DFT results

rutile GeO2 (P42/mnm), interstitial Cl by r²SCAN -> distance from the Cl atom to its nearest neighbour, O (charge +3) 1.70 Å, distance from the Cl atom to its nearest neighbour, O (charge +2) 1.74 Å, distance from the Cl atom to its nearest neighbour, O (charge +1) 1.74 Å, distance from the Cl atom to its nearest neighbour, O (charge 0) 2.01 Å, distance from the Cl atom to its nearest neighbour, Ge (charge -1) 2.17 Å
α-tellurium dioxide (P41212), interstitial chlorine atom by DD-RSH-CAM -> distance from the Cl atom to its nearest neighbour, O (charge +1) 1.64 Å, distance from the Cl atom to its nearest neighbour, O (charge -1) 2.57 Å
hexagonal lanthana, interstitial chlorine atom by DD-RSH-CAM (remark: this charge state isn't settled) -> distance from the Cl atom to its nearest neighbour, O (charge -1) 2.67 Å
monoclinic gallium(III) oxide, interstitial chlorine atom by HSE -> distance from the Cl atom to its nearest neighbour, O (charge +1) 1.83 Å, distance from the Cl atom to its nearest neighbour, O (charge -1) 2.34 Å
LiNbO3-type lithium tantalate, interstitial chlorine atom by r²SCAN -> distance from the Cl atom to its nearest neighbour, O (charge +5) 1.59 Å, distance from the Cl atom to its nearest neighbour, Li (charge -1) 2.12 Å
normal spinel magnesium aluminum oxide, interstitial chlorine atom by DD-RSH-CAM -> distance from the Cl atom to its nearest neighbour, O (charge +3) 1.51 Å, distance from the Cl atom to its nearest neighbour, O (charge +1) 1.58 Å
ferroelectric LN, interstitial chlorine atom by r²SCAN (remark: the guest may have taken a host atom's site; this charge state isn't settled) -> distance from the Cl atom to its nearest neighbour, O (charge +5) 1.51 Å
B-tantala, interstitial chlorine atom by r²SCAN -> distance from the Cl atom to its nearest neighbour, O (charge +1) 1.80 Å, distance from the Cl atom to its nearest neighbour, O (charge -1) 2.46 Å
α-aluminum oxide, interstitial chlorine atom by HSE (remark: this charge state isn't settled) -> distance from the Cl atom to its nearest neighbour, O (charge +5) 1.50 Å, distance from the Cl atom to its nearest neighbour, O (charge +3) 1.74 Å